{"formula": "orthorhombic Ba1 Ge3 Pd5", "sg": "Cmcm", "case": "non-spin-polarized", "xc": "DFT-r2SCAN", "density [g/cm³]": 8.70, "cohesive energy [eV/atom]": 4.45, "states at Fermi level [per eV per atom]": 0.40}
{"formula": "monoclinic sodium bismuth sulfide", "sg": "C2/c", "xc": "rev-vdW-DF2", "density [g/cm³]": 5.21, "energy above competing phases [meV/atom]": 25}
{"formula": "trigonal Cr2 Se6 V3", "sg": "P312", "xc": "DFT-r2SCAN", "density [g/cm³]": 5.84, "energy above competing phases [meV/atom]": 41, "cohesive energy [eV/atom]": 4.22}
{"formula": "rhombohedral In2 Li3", "sg": "R-3m", "xc": "DFT-PBE", "density [g/cm³]": 4.32, "energy above competing phases [meV/atom]": -9, "cohesive energy [eV/atom]": 2.20, "states at Fermi level [per eV per atom]": 0.22}
{"formula": "Ni6Fe3Si3O16", "sg": "Pmm2", "xc": "DFT-r2SCAN", "density [g/cm³]": 5.26, "energy above competing phases [meV/atom]": 35, "cohesive energy [eV/atom]": 5.48}
{"formula": "orthorhombic B1 Nb1 W1", "sg": "Cmcm", "xc": "DFT-PBE", "density [g/cm³]": 12.22, "energy above competing phases [meV/atom]": 12, "cohesive energy [eV/atom]": 7.73, "states at Fermi level [per eV per atom]": 0.32}
{"formula": "monoclinic F6 Fe1 Sr1", "sg": "C2/m", "xc": "r2SCAN+U", "density [g/cm³]": 4.16}
{"formula": "tetragonal P1 S1 U1", "sg": "I4mm", "xc": "DFT-r2SCAN", "density [g/cm³]": 8.18, "energy above competing phases [meV/atom]": -68, "cohesive energy [eV/atom]": 5.44, "states at Fermi level [per eV per atom]": 0.46}
{"formula": "rhombohedral As1 Co6 W6", "sg": "R-3m", "xc": "DFT-r2SCAN", "density [g/cm³]": 15.39, "energy above competing phases [meV/atom]": 75, "cohesive energy [eV/atom]": 6.04, "states at Fermi level [per eV per atom]": 0.46}
{"formula": "orthorhombic B1 Co2 Ni1 O5", "sg": "Pbam", "xc": "r2SCAN+U", "density [g/cm³]": 5.44, "energy above competing phases [meV/atom]": 24}
{"formula": "orthorhombic B2 Re1 W3", "sg": "Fmm2", "xc": "DFT-r2SCAN", "density [g/cm³]": 17.43, "energy above competing phases [meV/atom]": 18, "cohesive energy [eV/atom]": 7.57, "states at Fermi level [per eV per atom]": 0.53}
{"formula": "monoclinic Bi1 Br5 Ca4", "sg": "C2/m", "xc": "r2SCAN+rVV10", "density [g/cm³]": 3.86, "cohesive energy [eV/atom]": 3.86}
{"formula": "tetragonal uranium oxysulfide", "sg": "P4/nmm", "xc": "DFT-r2SCAN", "density [g/cm³]": 9.50, "cohesive energy [eV/atom]": 6.55, "observed": "density = 9.644 g/cm³ (tetragonal)"}
{"formula": "cubic Al1 Pt2 Y1", "sg": "Fm-3m", "xc": "DFT-r2SCAN", "density [g/cm³]": 11.74, "energy above competing phases [meV/atom]": 241, "cohesive energy [eV/atom]": 5.81, "states at Fermi level [per eV per atom]": 0.43}
{"formula": "tetragonal nickel bromide", "sg": "I41/amd", "xc": "r2SCAN+rVV10", "density [g/cm³]": 5.25, "energy above competing phases [meV/atom]": 101, "cohesive energy [eV/atom]": 3.22, "observed": "NiBr2 (R-3m): cohesive energy = 2.97 eV per atom; NiBr2 (hexagonal): density = 5.1 g/cm³ (298 K)"}
{"formula": "cubic I6 Li1 Rb2 Rh1", "sg": "Fm-3m", "xc": "DFT-r2SCAN", "density [g/cm³]": 4.68, "cohesive energy [eV/atom]": 2.64}